When an In atom (neighbours O at 2.15, 2.18, 2.20 and 2.21 Å; H at 1.74 Å; nearest metal Zn at 3.00 Å; 1.74 Å from the defect) at an O vacancy holding two H (charge 0; as two H on metals; the missing O was bonded to 4 In; nearest metals In at 2.2 Å, In at 2.3 Å, In at 2.4 Å, In at 2.8 Å and Zn at 3.0 Å) in amorphous In-Ga-Zn oxide (In:Ga:Zn = 2:1:3) is calculated with LAK ΔSCF on r2SCAN geometries (remark: not checked against measurements; a learned potential made the glass), the ΔE_B(In 3d) with respect to the pristine-film In average is -0.01 eV.

When an In atom (neighbours O at 2.13, 2.14, 2.14, 2.23 and 2.27 Å; nearest metal Ga at 3.02 Å; 2.33 Å from the defect) at an O vacancy (charge +2; the missing O was bonded to 2 In and 1 Ga; nearest metals In at 2.3 Å, Ga at 2.6 Å, In at 2.8 Å, Zn at 3.0 Å and In at 3.8 Å) in amorphous indium gallium zinc oxide with an atomic ratio of In:Ga:Zn = 4:1:1 is calculated with r2SCAN ΔSCF (remark: not checked against measurements; a learned potential made the glass; without the cell's charged background, about 0.2 eV higher per unit of positive charge), the ΔE_B(In 3d) with respect to the pristine-film In average is 0.89 eV.

When an In atom (neighbours O at 2.01, 2.04, 2.05, 2.23 and 2.43 Å; nearest metal Ga at 3.28 Å; 2.23 Å from the defect) at an O vacancy (charge +2; the missing O was bonded to 3 In and 1 Ga; nearest metals In at 1.9 Å, In at 2.2 Å, Ga at 2.4 Å, In at 2.6 Å and In at 3.3 Å) in amorphous oxide of In and Ga in the atomic ratio 3:1 is calculated with HSE06 ΔSCF on r2SCAN geometries (remark: not checked against measurements; a learned potential made the glass; without the cell's charged background, about 0.2 eV higher per unit of positive charge), the ΔE_B(In 3d) with respect to the pristine-film In average is 0.53 eV.

We ran r2SCAN ΔSCF on an In atom (with a share of the trapped electrons; neighbours O at 2.10, 2.10 and 2.10 Å; nearest metal In at 2.83 Å; 2.84 Å from the defect) at interstitial H (charge -1; as a hydroxyl; nearest metals In at 2.6 Å, Ga at 2.6 Å, In at 2.7 Å, Ga at 2.8 Å and In at 2.8 Å) in amorphous indium gallium zinc oxide with an atomic ratio of In:Ga:Zn = 2:3:1 (remark: not checked against measurements; a learned potential made the glass; metals trap two of the electrons, and in HSE06 such forms are almost never as stable as charge +1; includes a lasting rearrangement of the glass; without the cell's charged background, about 0.2 eV higher per unit of positive charge) and found that its ΔE_B(In 3d) with respect to the pristine-film In average is -0.41 eV.

When an In atom (with a share of the trapped electrons; neighbours O at 2.13, 2.14, 2.15 and 2.45 Å; nearest metal Zn at 2.76 Å; 1.9 Å from the defect) at an O vacancy (charge 0; the missing O was bonded to 1 In and 2 Zn; nearest metals Zn at 1.4 Å, Zn at 1.7 Å, In at 1.9 Å, Zn at 3.4 Å and Zn at 3.5 Å) in amorphous oxide of In and Zn in the atomic ratio 1:1 is calculated with HSE06 ΔSCF on r2SCAN geometries (remark: not checked against measurements; a learned potential made the glass), the ΔE_B(In 3d) with respect to the pristine-film In average is 0.07 eV.